Computed values

* cubic O₃PbTi, input space group Pmmm, No. 47: GGA-PBE E − E(I4/m) 42.08 meV per atom